DFT results

## La6Mg23Bi (#225)
r²SCAN results
mean Bader basin volume (La): 29.8 Å³
mean Bader basin volume (Mg): 25.0 Å³
mean Bader basin volume (Bi): 44.1 Å³

## MgTiIrIn (P4mm)
r²SCAN results
mean Bader basin volume (Mg): 6.0 Å³
mean Bader basin volume (Ti): 10.4 Å³
mean Bader basin volume (Ir): 26.7 Å³
mean Bader basin volume (In): 27.8 Å³

## ordered LaPd3Sb0.5P0.5 (#59)
r²SCAN results
mean Bader basin volume (La): 22.4 Å³
mean Bader basin volume (Pd): 20.3 Å³
mean Bader basin volume (Sb): 24.7 Å³
mean Bader basin volume (P): 15.4 Å³

## TiPtSi (#216)
r²SCAN results
mean Bader basin volume (Ti): 9.9 Å³
mean Bader basin volume (Pt): 24.8 Å³
mean Bader basin volume (Si): 15.8 Å³

## PuNb2O8 (C2/m)
r2SCAN+U results
mean Bader basin volume (Pu): 14.5 Å³
mean Bader basin volume (Nb): 9.4 Å³
mean Bader basin volume (O): 13.1 Å³

## CoCu2 (#63)
r²SCAN results
mean Bader basin volume (Co): 11.3 Å³
mean Bader basin volume (Cu): 11.3 Å³

## NbFe2Ir (P4/mmm)
r²SCAN results
mean Bader basin volume (Nb): 12.6 Å³
mean Bader basin volume (Fe): 11.5 Å³
mean Bader basin volume (Ir): 19.3 Å³

## Pd12Cu6Sb (R-3)
r²SCAN results
mean Bader basin volume (Pd): 15.4 Å³
mean Bader basin volume (Cu): 11.5 Å³
mean Bader basin volume (Sb): 15.8 Å³

## Ca3Ir2In3 (#62)
r²SCAN results
mean Bader basin volume (Ca): 15.2 Å³
mean Bader basin volume (Ir): 32.9 Å³
mean Bader basin volume (In): 28.5 Å³

## Pd5Ag4Au (#123)
r²SCAN results
mean Bader basin volume (Pd): 16.2 Å³
mean Bader basin volume (Ag): 15.5 Å³
mean Bader basin volume (Au): 17.1 Å³

## CuMn3Cr2(PO4)6 (#1)
r2SCAN+U results
mean Bader basin volume (Cu): 8.9 Å³
mean Bader basin volume (Mn): 7.3 Å³
mean Bader basin volume (Cr): 8.7 Å³
mean Bader basin volume (P): 2.8 Å³
mean Bader basin volume (O): 14.5 Å³

## Mn2RuZnN (P4/mmm)
r²SCAN results
mean Bader basin volume (Mn): 11.1 Å³
mean Bader basin volume (Ru): 16.6 Å³
mean Bader basin volume (Zn): 14.1 Å³
mean Bader basin volume (N): 8.4 Å³